## bare (110) face of tungsten, reaction Si(OH)(OtBu)3 → C12H27O4Si* + H* (by C-H scission; Si(OH)(OtBu)3 = tris(tert-butoxy)(hydroxy)silane), 1.13 nm² cell, gas at 10 Pa
transition-state theory on rev-vdW-DF2//r2SCAN+rVV10 results
remark: this method missed its lab check on sticking probabilities; assumes that the H is carried off; crowded by its periodic images; the adsorbed molecule has a nearly broken bond; with estimated vibrations
log10(net TOF / s⁻¹) at 150 °C, without competing reactions: 4.2
log10(net TOF / s⁻¹) at 250 °C, without competing reactions: 4.2
log10(net TOF / s⁻¹) at 350 °C, without competing reactions: 4.1
log10(net TOF / s⁻¹) at 450 °C, without competing reactions: 3.9

## amorphous Si3N4 with 4.3 NH2 and 4.3 NH per nm², carrying the product of Ru(chd)(CO)3 → Ru(chd)(CO)2* + CO, reaction Ru(chd)(CO)2* + H2 → Ru(chd)(CO)2(H2) (which leaves the surface), 1.16 nm² cell, gas at 10 Pa
transition-state theory on rev-vdW-DF2//r2SCAN+rVV10 results
remark: not checked against measurements; its edge-sharing tetrahedra may be unusually reactive; one patch of a glass that a learned potential made; the slab has a lower form
log10(net TOF / s⁻¹) at 150 °C, without competing reactions: -4.6
log10(net TOF / s⁻¹) at 250 °C, without competing reactions: -2.9
log10(net TOF / s⁻¹) at 350 °C, without competing reactions: -1.7
log10(net TOF / s⁻¹) at 450 °C, without competing reactions: -0.9

## methylated a-SiO2 representing SiOCH, with surface densities of 2.8 nm⁻² for Si-CH3 and 1.4 nm⁻² for OH, reaction O-H* + Ru(tmm)(CO)3 → O-Ru(CO)3(tmm·H)* (Ru(tmm)(CO)3 = tricarbonyl(trimethylenemethane)ruthenium) at a full inhibitor layer of octylphosphonic acid (bound by OctPO3H2 + OH* → PC8H18O3* + H2O; 0.7 per nm²), 1.45 nm² cell, gas at 10 Pa
transition-state theory on rev-vdW-DF2//r2SCAN+rVV10 results
remark: not checked against measurements; one patch of a glass that a learned potential made; the product can fall back, so it assumes a further step that takes 1 s; the slab may have a lower form; with estimated vibrations
log10(net TOF / s⁻¹) at 150 °C, without competing reactions: -27.2
log10(net TOF / s⁻¹) at 250 °C, without competing reactions: -24.7
log10(net TOF / s⁻¹) at 350 °C, without competing reactions: -22.9

## amorphous HfO2 with 6.7 OH per nm², reaction O-[C6H11]* + HfCp(NMe2)3 → O-Hf(C5H5)(NMe2)2* + [C6H11]NMe2 (HfCp(NMe2)3 = (cyclopentadienyl)tris(dimethylamido)hafnium) at a full inhibitor layer of 3-hexyne (bound by hexyne + H* → C6H11*; 2.5 per nm²), less one molecule per cell,, 1.19 nm² cell, gas at 10 Pa
transition-state theory on HSE06-D3(BJ)//r2SCAN+rVV10 results
remark: not checked against measurements; an unconfirmed saddle; one patch of a glass that a learned potential made; with estimated vibrations
log10(net TOF / s⁻¹) at 150 °C, without competing reactions: -12.4
log10(net TOF / s⁻¹) at 250 °C, without competing reactions: -10.8
log10(net TOF / s⁻¹) at 350 °C, without competing reactions: -9.6

## bare (0001) face of ruthenium, reaction [C2H3O2]* + Ru(EtCp)(dmpd) → dmpd* + [C2H3O2]Ru(EtCp)* (Ru(EtCp)(dmpd) = (2,4-dimethylpentadienyl)(ethylcyclopentadienyl)ruthenium) at a full inhibitor layer of acetic acid (bound by AcOH → C2H3O2* + ½ H2; 7.6 per nm²), 1.57 nm² cell, gas at 10 Pa
transition-state theory on optB88-vdW//r2SCAN+rVV10 results
remark: not checked against measurements; a surface atom is drawn up, over an unknown barrier; from a constrained structure, not a true saddle; its electronic state is in doubt; the final products' energy is unknown; with estimated vibrations
log10(net TOF / s⁻¹) at 150 °C, without competing reactions: -88.5
log10(net TOF / s⁻¹) at 250 °C, without competing reactions: -71.8
log10(net TOF / s⁻¹) at 350 °C, without competing reactions: -60.4

## pristine TiN(100), reaction SiMe2(nBu)(NMe2) → SiMe2(nBu)* + NMe2* (SiMe2(nBu)(NMe2) = butyl(dimethylamino)dimethylsilane), 1.16 nm² cell, gas at 10 Pa
transition-state theory on optB88-vdW//r2SCAN+rVV10 results
remark: r2SCAN+rVV10 missed its lab check on sticking probabilities; crowded by its periodic images; the product can fall back, so it assumes a further step that takes 1 s; with estimated vibrations
log10(net TOF / s⁻¹) at 150 °C, without competing reactions: -11.8
log10(net TOF / s⁻¹) at 250 °C, without competing reactions: -12.2
log10(net TOF / s⁻¹) at 350 °C, without competing reactions: -13.1
log10(net TOF / s⁻¹) at 450 °C, without competing reactions: -13.6

## amorphous Al2O3 film surface with an areal OH density of 7.2/nm², reaction [C2H3O2]* + Mo(PhEt)2 → [C2H3O2]Mo(PhEt)* + PhEt (Mo(PhEt)2 = bis(ethylbenzene)molybdenum) at a full inhibitor layer of acetic acid (bound by AcOH + OH* → C2H3O2* + H2O; 5.4 per nm²), less one molecule per cell,, 1.11 nm² cell, gas at 10 Pa
transition-state theory on r2SCAN+rVV10 results
remark: not checked against measurements; a higher saddle may lie on the way; an unconfirmed saddle; one patch of a glass that a learned potential made; the reference layer relaxed to a lower form; the slab has a lower form; with estimated vibrations
log10(net TOF / s⁻¹) at 150 °C, without competing reactions: -12.4
log10(net TOF / s⁻¹) at 250 °C, without competing reactions: -10.2
log10(net TOF / s⁻¹) at 350 °C, without competing reactions: -8.7

## bare (111) face of copper, reaction RuO4 → RuO3* + O* at a full inhibitor layer of methanethiol (bound by MeSH → CH3S* + ½ H2; 6.1 per nm²), 1.48 nm² cell, gas at 10 Pa
transition-state theory on optB88-vdW//r2SCAN+rVV10 results
remark: not checked against measurements; the adsorbed precursor is ionized, so this holds only at about one per cell; with estimated vibrations
log10(net TOF / s⁻¹) at 150 °C, without competing reactions: 3.8
log10(net TOF / s⁻¹) at 250 °C, without competing reactions: 0.9
log10(net TOF / s⁻¹) at 350 °C, without competing reactions: -1.2

## bare (110) face of molybdenum, reaction MoOF4 → MoOF3* + F* at a full inhibitor layer of acetylacetone (enol) (bound by Hacac → C5H7O2* + ½ H2; 3.3 per nm²), 1.54 nm² cell, gas at 10 Pa
transition-state theory on rev-vdW-DF2//r2SCAN+rVV10 results
remark: not checked against measurements; each molecule is taken to wait as the bound ion; from a constrained structure, not a true saddle; other bonds change too; the adsorbed precursor is ionized, so this holds only at about one per cell; the product can fall back, so it assumes a further step that takes 1 s; the top may be a constrained point on the way into the layer; with estimated vibrations
log10(net TOF / s⁻¹) at 250 °C, without competing reactions: -9.4
log10(net TOF / s⁻¹) at 400 °C, without competing reactions: -10.2
log10(net TOF / s⁻¹) at 550 °C, without competing reactions: -10.8